Task: estimate the PBEsol+D3(BJ) result for Ga5P2As2Sb in C2.
Answer: E$_{form}$ -0.2 eV per atom

Task: estimate the PBEsol result for Mg$_{5}$ZnS$_{4}$Te$_{2}$ in #156 (remark: doubtful).
Answer: average high-frequency dielectric constant 5.163 and isotropically averaged refractive index n(λ → ∞) 2.272

Q: What does HSE06 give for ordered Mg$_{0.25}$Hg$_{0.75}$S in #160 (+2% [1-100] uniaxial strain)?
A: The calculated E$_{g}$ (direct) is 0.913 eV, the E$_{strained}$ − E$_{unstrained}$ is 1.643 meV per atom and the axial stress under uniaxial loading (tensile positive) is 1.081 GPa.

Task: estimate the PET-MAD-S 1.6 (machine-learned potential) result for RhSn in #166.
Answer: relative total energy (P213 phase taken as zero) 168.5 meV per atom